Pd(111)–TaN-terminated Ta2N(10−11) (ε-Fe2N structure) interface by r2SCAN+rVV10 (remark: this method failed its lab check) => work of separation 3.50 J/m2, adhesion work (no more than twice the surface energy of the metal) 3.50 J/m2